a collision-limit estimate on ωB97M-V//PBE0-D3(BJ) gives the gas-phase reaction Nb(tBu)Cl4 → NbCl4 + tBu (remark: not checked against measurements) an upper-bound log10 k(p→∞) at 200 °C, with k in s⁻¹ of 8.1, an upper-bound log10 k(p→∞) at 300 °C, with k in s⁻¹ of 10.1 and an upper-bound log10 k(p→∞) at 400 °C, with k in s⁻¹ of 11.5. ωB97M-V//ωB97X-D3(BJ) predicts that the gas-phase dissociation ZnEt(NiPr2)⁻ → ZnEt⁻ + NiPr2 (remark: not checked against measurements; the ion is at best metastable) has a dissociation energy D_0 of 1.85 eV. HSE06 on r2SCAN geometries predicts that an O atom (bonded to 4 Zn; 3.21 Å from the defect) at an O vacancy (charge +2; the missing O was bonded to 4 Zn; nearest metals Zn at 2.4 Å, Zn at 2.5 Å, Zn at 2.5 Å, Zn at 2.7 Å and Zn at 3.6 Å) in a-GaZnO (Ga:Zn = 1:5) (remark: such values missed their lab check; a learned potential made the glass) has a C_Q (e²qQ/h) of ¹⁷O of -2.56 MHz. ωB97M-V//ωB97X-D3(BJ) predicts that gaseous Ru(PMe3) (name: (trimethylphosphine)ruthenium) has an E(cation, optimized) − E(cation, neutral geometry) of -0.22 eV. RPBE predicts that the Σ55 (756)[11-2] symmetric tilt grain boundary in bcc Ta (remark: the same calculation in r2SCAN missed its lab check) has a grain boundary energy of 1.360 J/m2. optB88-vdW//rev-vdW-DF2 predicts that Al-terminated Ni2Al3(10-11) with an adlayer of I atoms (slab area 1.21 × 10⁻¹⁴ cm² per cell) (remark: not checked against measurements) has an integral formation energy per adsorbate at 0.8 nm⁻², referred to gaseous I2 of -2.26 eV, an integral formation energy per adsorbate at 1.7 nm⁻², referred to gaseous I2 of -2.28 eV, an integral formation energy per adsorbate at 2.5 nm⁻², referred to gaseous I2 of -2.22 eV, an integral formation energy per adsorbate at 3.3 nm⁻², referred to gaseous I2 of -2.19 eV, an integral formation energy per adsorbate at 4.1 nm⁻², referred to gaseous I2 of -2.12 eV and an integral formation energy per adsorbate at 5.0 nm⁻², referred to gaseous I2 of -2.03 eV. PBEsol on rescaled r2SCAN geometries predicts that an unsupported (11-20) film with a thickness of 1.76 nm, made of NTa in No. 187 (number of atomic layers N = 12) (remark: not checked against measurements) has a formation energy per atom relative to the parent bulk crystal at 0 K of 0.263 eV per atom and an excess energy normalized by the nominal surface area at 0 K of 3.47 J/m2. r²SCAN gives H_i in an m-HfO2(001) stack with Ti3AlC(001) electrodes on both sides (1.8 Å from the outermost electrode layer at interface 1, areal density 7.5×10¹³ cm⁻²) (remark: one site in one model; not checked against measurements) an E_f at the electrode's EF (H2 molecule reference) of -0.62 eV. ωB97X-D3(BJ) gives gaseous MoO2Cl(NMe2)⁻ (doublet, anion of: chloro(dimethylamido)dioxomolybdenum) a Mo–O distance (center to ligand) of 1.715 Å, a Mo–Cl interatomic distance of 2.384 Å, a Mo–N interatomic distance of 1.989 Å, a Cl–Mo–N interatomic angle of 96 °, a Cl–Mo–O interatomic angle of 113 ° and a N-Mo-O bond angle (min.) of 108 °. r2SCAN+rVV10 gives ZnMe2 adsorbed on Ru(0001), with a quarter layer of O in hcp hollows (2×2) (adsorbed without dissociation, 0.99/nm²) (remark: at best metastable, as a reacted form is lower in r2SCAN+rVV10) a shortest Zn_ads–Ru_surf bond distance of 2.83 Å, a largest adsorption-induced change in Zn-C bond length of 0.037 Å and a largest adsorption-induced change in C-H bond length of 0.032 Å. RPBE ΔSCF on r2SCAN+rVV10 geometries gives a surface Ru atom (bonded to H, 6 Al and 4 Ru, and to Si of the adsorbate; 0.1 Å above the adsorbate-free surface's top heavy atom) beside reacted SiH2I2 (split into SiH (on Ru), H (on Ru), I (on Ru) and I (on Al and Ru)) on clean RuAl(110) surface (surface concentration Γ = 1.00 nm⁻²) (remark: its lab check passed, but had no case like this; its calibration, in a metal, may not carry over; other products may be lower) a Ru 3d5/2 BE (vs. EF, one-point calibration to experiment) of 279.08 eV. CCSD(T)//ωB97X-D3(BJ) predicts that the homogeneous gas reaction in which RhCl(CO) oxidatively adds NH3 to afford RhH(NH2)Cl(CO) (remark: the same calculation in ωB97M-V missed its lab check on transition metals' reaction enthalpies) has an enthalpy change of the reaction at 298 K of -40.5 kJ mol⁻¹.